DFT results

Crystal & Symmetry & Case & Method & Remark & Result \\
\hline
an extra Re atom in amorphous Ir45Ta55 & - & relaxed from the largest voids, mean over sites & RPBE on r2SCAN geometries & not checked against measurements; a learned potential made the glass & solution energy (against bulk Re) 0.55 eV; solution energy at the easiest hop's saddle (against bulk Re) 2.04 eV \\
ZrSi2 & Cmcm & free-standing 1.32 nm diameter [100] nanowire, 30 atoms per repeat, as Zr10Si20 & PBEsol on rescaled r2SCAN geometries & partly reconstructed from the ideal cut & density of states at the Fermi level 0.395 states/(eV atom) \\
single Fe adatom at an A step (with a square microfacet) of Re(0001) & - & - & DFT (PBEsol) & the same calculation in r2SCAN+rVV10 missed its lab check on barriers & hopping barrier on the upper terrace 0.335 eV; hopping barrier along the step's foot 0.843 eV; barrier for descending the step by exchange, from its upper edge 0.695 eV; Ehrlich-Schwoebel barrier by exchange (descent saddle less terrace saddle) 0.469 eV \\
bixbyite In₂O₃ & Ia3̄ & Mg–N complex (Mg_In–N_O), charge +2, C1 symmetry, local vibrational mode: the 2nd highest of 2, in a phonon gap & RPBE at r2SCAN's lattice & its lab check passed, but had no case like this; may lie within the host's longitudinal optical band & harmonic wavenumber 271 cm-1 \\
bare Au(111) & - & reaction WF6 → WF5* + F* (dissociative adsorption), 1.16 nm² cell & RPBE//r2SCAN+rVV10 & r2SCAN+rVV10 missed its lab check on barriers & activation barrier (from the adsorbed state) 2.90 eV; transition-state energy (relative to the separated reactants) 3.14 eV; overall barrier (largest rise from any state to a later one) 3.14 eV \\
dimerized Si₀.₅Ge₀.₅(100) with OH at the Si end and H at the Ge end of each dimer, on alternating sides of the row & - & etch step (*GeH)(*Si)2Si(OH) + H2O(g) + H2O(g) → (*Si)2Si(OH)2 + *GeH2 + H2O(g) (H2O breaking the Si-Ge dimer bond, with a second H2O as the proton's relay), target Si bound before the step to O at 1.66 Å, Ge at 2.47 Å and two Si neighbours at 2.35 and 2.36 Å, 2.47 Å bond severed, in-plane cell area 1.22 nm² & transition-state theory on HSE06-D3(BJ)//r2SCAN+rVV10 with a ωB97M-V cluster correction & r2SCAN+rVV10 missed its lab check on barriers; one random arrangement of the alloy & log10 of the rate constant of crossing the barrier in s⁻¹ (from the adsorbed state, 25 °C) -7.6; log10 of the rate constant of crossing the barrier in s⁻¹ (from the adsorbed state, 250 °C) 0.3; log10 of the rate constant of crossing the barrier in s⁻¹ (from the adsorbed state, 600 °C) 4.5 \\
clean Ir(111) & - & surface Ir atom (bonded to 9 Ir, and to Cl and Mo of the adsorbate; 0.1 Å above the adsorbate-free surface's top heavy atom) beside the adsorbed product of the step MoCl5 → MoCl4* + Cl*, θ = 0.98 nm⁻² & r2SCAN on r2SCAN+rVV10 geometries & the product may have lower forms & Bader charge of Ir (ground state) -0.01 e; Bader charge of Ir (with the core hole, counting its charge) -0.15 e \\
reaction Al(C₂H₅)₃I* → Al(C₂H₅)₂I* + C₂H₅* on Al/Cu-terminated θ-CuAl₂(101) & - & - & rev-vdW-DF2 & this method missed its lab check; the surface itself rearranges; the barrier may be too low, as DFT didn't follow the whole path & activation barrier from the adsorbed reactant 0.50 eV \\
chlorinated monoclinic HfO2(-111), with 9.2 Cl per nm² & - & reaction Hf* + 4 Cl* + 4 CF3COOH(g) → Hf vacancy + Hf(CF3COO)4(g) + 4 HCl(g) at a top Hf atom (originally bonded to 4 O and 3 Cl), 1.31 nm² cell & rev-vdW-DF2//r2SCAN+rVV10 & r2SCAN+rVV10 missed its lab check on which materials etch; includes the strain of a crowded layer; may include a rearrangement of the surface & overall reaction energy per atom removed 0.87 eV \\
clean (001)-oriented C54 TiSi₂ surface & - & surface Ti atom (bonded to 8 Si, and to O of the adsorbate; 0.1 Å above the adsorbate-free surface's top heavy atom; one of 2 alike) beside intact adsorbed Si(OEt)4, θ = 0.64 nm⁻² & r2SCAN+rVV10 & the thin slab distorts; the surface is metastable, as it has a lower form & shortest bond length Ti-Si 2.60 Å; longest bond length Ti-Si 2.90 Å; bond length Ti-O (to the adsorbate) 2.03 Å \\
a-InGaZnO (In:Ga:Zn = 4:2:3) & - & O atom (neighbours Ga at 1.87 Å (which has 5 O), Zn at 1.97 Å (4 O), In at 2.11 Å (6 O); 3.07 Å from the defect) at an O vacancy (charge 0; the missing O was bonded to 1 In, 1 Ga and 1 Zn; nearest metals In at 1.4 Å, Zn at 1.9 Å, Zn at 2.7 Å, Ga at 3.1 Å and In at 3.4 Å), 1 eV broadening, energies calibrated against the measured ZnO peak & LAK with a full core hole on r2SCAN geometries & not checked against measurements; a learned potential made the glass & peak cross-section of the O K-edge absorption (1st of 3 peaks) 1.16 Mb; peak cross-section of the O K-edge absorption (2nd of 3 peaks) 0.76 Mb; peak cross-section of the O K-edge absorption (3rd of 3 peaks) 0.76 Mb \\
OH-terminated α-cristobalite SiO₂(101) with 4.9 single Si-OH groups per nm² & - & band of the O-H stretch of weakly hydrogen-bonded OH bonded to Si (the higher in wavenumber of 2 such; 3 modes per cell) at the reacting site before the step O-H* + RuCpEt(CO)2 → O-Ru(C5H5)(CO)2* + C2H6, computational cell 1.6 nm² in area & DFT (PBEsol) & not checked against measurements & infrared intensity (per cell, field normal to the surface) 3.2 km/mol \\